Crystal	Space group	System	Functional	Average outward breathing displacement of the defect's nearest neighbours [angstrom]	Maximum host-atom displacement Δr_max [angstrom]
Zr2PdGe2	P4/mbm	neutral Ge-on-Pd antisite, 30-atom cell	DFT (r2SCAN)	0.107	0.110